Simulation summary

We ran HSE06+BSE on Fr2AsOF5 (space group I4mm) and found that its binding energy Eb of the lowest-energy direct exciton is 2.843 eV and its first bright exciton energy EX is 2.391 eV. When CsNa2YCl6 (space group R3) is calculated with HSE06+BSE, the binding energy Eb of the lowest-energy direct exciton is 1.938 eV, the first bright exciton energy EX is 4.968 eV and the n(589 nm) with excitonic effects is 1.780. When Ba2BN2H (space group R-3m) is calculated with HSE06+BSE, the binding energy Eb of the lowest-energy direct exciton is 0.852 eV, the first bright exciton energy EX is 3.230 eV and the n(589 nm) with excitonic effects is 2.136. When Li2GeO3 (space group Cmc21) (on the lattice of Li2SiO3) is calculated with HSE06+BSE, the binding energy Eb of the lowest-energy direct exciton is 1.029 eV, the first bright exciton energy EX is 4.841 eV and the n(589 nm) with excitonic effects is 1.790. Measurements on unstrained Li2GeO3 (orthorhombic, Cmc21) find a refractive index of 1.73 (at 589 nm, single value). We ran HSE06+BSE on MgScNO (space group Pmma) and found that its binding energy Eb of the lowest-energy direct exciton is 0.427 eV, its first bright exciton energy EX is 3.117 eV and its n(589 nm) with excitonic effects is 2.268. We ran G0W0+BSE on beta-beryllium oxide and found that its binding energy Eb of the lowest-energy direct exciton is 0.743 eV and its n(589 nm) with excitonic effects is 1.704. When BeO (bromellite (wurtzite type), P63mc) is measured, the refractive index is 1.719 (at 589 nm). When BeO (wurtzite, P63mc) is measured, the exciton binding energy is 175 meV. When beta-cristobalite-type germanium dioxide (space group I-42d) (uniaxial strain ε = +2.4% along [001]) is calculated with HSE06+BSE, the binding energy Eb of the lowest-energy direct exciton is 1.171 eV, the first bright exciton energy EX is 4.813 eV and the n(589 nm) with excitonic effects is 1.698. Measurements on unstrained GeO2 (phase not stated) find a refractive index of 2.016 (at 589 nm, 6-coordinate polymorph). We ran HSE06+BSE on β-cristobalite silica (space group I-42d) and found that its binding energy Eb of the lowest-energy direct exciton is 1.475 eV and its n(589 nm) with excitonic effects is 1.501. As measured, SiO2 (amorphous) has a refractive index of 1.46 (glass). As measured, SiO2 (α-quartz, P3121) has an exciton binding energy of 0.6 eV (single crystal, approximate, absorption edge minus first exciton peak). We ran HSE06+BSE on scheelite SrWO4 (space group I41/a) and found that its binding energy Eb of the lowest-energy direct exciton is 1.806 eV, its first bright exciton energy EX is 4.486 eV and its n(589 nm) with excitonic effects is 1.954. Measurements on SrWO4 (I41/a) find a refractive index of 1.8618 (at 589 nm, in the basal plane). We ran G0W0+BSE on RbAuC2 (space group P42/mmc) and found that its binding energy Eb of the lowest-energy direct exciton is 0.754 eV, its first bright exciton energy EX is 3.033 eV and its n(589 nm) with excitonic effects is 2.211. We ran HSE06+BSE on MgCaO2 (space group R3m) (at 4 GPa) and found that its binding energy Eb of the lowest-energy direct exciton is 0.719 eV, its first bright exciton energy EX is 4.389 eV and its n(589 nm) with excitonic effects is 1.866. We ran HSE06+BSE on RbBr (space group P63/mmc) and found that its binding energy Eb of the lowest-energy direct exciton is 0.791 eV, its first bright exciton energy EX is 4.319 eV and its n(589 nm) with excitonic effects is 1.774. When RbBr (Fm-3m) is measured, the refractive index is 1.553 (single crystal, at 589 nm, 298 K). We ran HSE06+BSE on Mg3Nb2O8 (space group C2/m) and found that its binding energy Eb of the lowest-energy direct exciton is 1.726 eV, its first bright exciton energy EX is 4.801 eV and its n(589 nm) with excitonic effects is 1.957. We ran HSE06+BSE on RbCsMgBrCl3 (space group I4mm) (+3% biaxial strain in the (001) plane, other dimensions held) and found that its binding energy Eb of the lowest-energy direct exciton is 0.969 eV, its first bright exciton energy EX is 4.704 eV and its n(589 nm) with excitonic effects is 1.792. We ran HSE06+BSE on Cs2Rb3LiF6 (space group C2) and found that its binding energy Eb of the lowest-energy direct exciton is 1.443 eV, its first bright exciton energy EX is 5.330 eV and its n(589 nm) with excitonic effects is 1.501. When LiFeF6 (space group R-3) (+3.6% shear, axes [0001] and [11-20]) is calculated with G0W0+BSE, the binding energy Eb of the lowest-energy direct exciton is 3.710 eV and the first bright exciton energy EX is 3.740 eV.